First-principles data

- SrNiIn [C2/m]: DFT (r2SCAN) Ni 3d electron count per atom (filled states) 9.0, barycentre of the filled part of the Ni 3d band referenced to the Fermi energy -1.53 eV, In 5s electron count per atom (filled states) 1.5, barycentre of the filled part of the In 5s band referenced to the Fermi energy -5.49 eV, In 5p electron count per atom (filled states) 2.7, barycentre of the filled part of the In 5p band referenced to the Fermi energy -1.89 eV